Simulation summary

With r2SCAN+rVV10//rev-vdW-DF2, we obtain for CHCCCH* dissociation to CHCCC* + H* at the (10-15) surface of ruthenium (remark: the same calculation in rev-vdW-DF2 missed its lab check) a forward activation barrier from the adsorbed reactant of 0.78 eV and an ETS − E(gas-phase reactant) of -4.61 eV.

Calculations on the elementary step MoO(N(CH3)2)* → Mo(N(CH3)2)* + O* over Mo(111) with rev-vdW-DF2 (remark: this method missed its lab check) yield a forward activation barrier from the adsorbed reactant of 0.91 eV.